Simulation summary

r2SCAN+rVV10 gives Ba2NiCu2 in R-3m a volume of 27.8 Å³ per atom. r2SCAN+rVV10 predicts that C10H13Br2N in Fdd2 has a mean Bader basin volume (C) of 9.9 Å³, a mean Bader basin volume (H) of 6.3 Å³, a mean Bader basin volume (N) of 10.7 Å³ and a mean Bader basin volume (Br) of 37.7 Å³. hybrid DFT (HSE06) gives monoclinic Cu2O4Pt in C2/m a sizes of the largest moments within atomic spheres (Cu) of 0.71 μB and a sizes of the largest moments within atomic spheres (O) of 0.16 μB. DFT (r2SCAN) predicts that tetragonal FeVW in P4/nmm has an interband ε2 (3 eV) of 25 and an interband ε2 (5 eV) of 13. DFT (r2SCAN) predicts that cubic InPdScZn in F-43m has an elastic constant (C11) of 122 GPa, an elastic constant (C12) of 101 GPa and an elastic constant (C44) of 63.9 GPa. DFT (r2SCAN) predicts that orthorhombic DyO8RbS2 in Pnna has a shear modulus of 23.7 GPa, a Young's modulus of 59.3 GPa, a Poisson ratio of 0.25, a density of 4.43 g/cm³, a hydrostatic bulk modulus of 35.6 GPa and a universal anisotropy index of 1.8. DFT (r2SCAN) predicts that hexagonal ordered Ba0.5Ca0.5Ni2Ge in P-6m2 has a shear modulus of 32.6 GPa, a Young's modulus of 86.0 GPa, a Poisson ratio of 0.32, a density of 6.10 g/cm³, a hydrostatic bulk modulus of 74.7 GPa and a universal anisotropy index of 3.4. DFT (r2SCAN) gives orthorhombic AlPd6Zn in Cmmm an elastic constant (C44) of 59.3 GPa, an elastic constant (C55) of 62.9 GPa and an elastic constant (C66) of 80.1 GPa. DFT (r2SCAN) predicts that orthorhombic BaNi5P2 in Immm has a field gradient Vzz (Ba) of -12.3 ×10²¹ V/m², a field gradient's asymmetry (Ba) of 0.45, a quadrupole coupling size (Ba) of 70.4 MHz, a highest NQR line (Ba) of 36.4 MHz, a field gradient Vzz (P) of -1.95 ×10²¹ V/m² and a field gradient's asymmetry (P) of 0.49. hybrid DFT (HSE06) gives Ca3Ag3Sb2As in P-62m a calculated band gap of 0.00 eV. DFT (r2SCAN) predicts that tetragonal CoGa2V in P4/mmm has a calculated band gap of 0.00 eV. DFT (r2SCAN) gives trigonal CsKO3Te in P-3m1 a field gradient Vzz (Cs) of 2.27 ×10²¹ V/m², a field gradient's asymmetry (Cs) of 0.00, a quadrupole coupling size (Cs) of 0.188 MHz, a highest NQR line (Cs) of 0.040 MHz, a field gradient Vzz (Te) of -38.1 ×10²¹ V/m² and a field gradient's asymmetry (Te) of 0.00.